Simulation summary

[r2SCANh] BGaGe₁₁Mn₁₁O₃₆ (P1, triclinic): heat of formation = -2.0 eV/atom
[r2SCAN+rVV10] B₄Cs₃In₂N₄ (P3m1, trigonal): incompressibility = 29 GPa
[r2SCAN+rVV10] half-Heusler LiMgSb (F-43m): heat of formation = -0.7 eV/atom
[DFT (r2SCAN)] F₄RbSc (Cmcm, orthorhombic): volume per atom = 18 Å3/atom
[r2SCAN+rVV10] BaSe₂Zn (Pnma, orthorhombic): heat of formation = -1.6 eV/atom
[DFT (r2SCAN)] NiCoTe4 (P2/m): volume per atom = 23 Å3/atom
[DFT (r2SCAN)] Ba₂Cu₂O₃ (C2/m, monoclinic): volume per atom = 21 Å3/atom
[a calculation of effective masses (r2SCAN on HSE06's structure, without spin-orbit coupling)] InGa3N4 (P-43m): DOS effective mass of electrons mde = 0.13 m_0, DOS effective mass md* for holes = 3.77 m_0, average hole effective mass = 1.12 m_0, closest approach in energy of the next band to the lowest conduction band in the vicinity of the CBM = 2.27 eV, effective electron mass mn* in the direction of lowest mass = 0.14 m_0, maximum directional electron effective mass = 0.14 m_0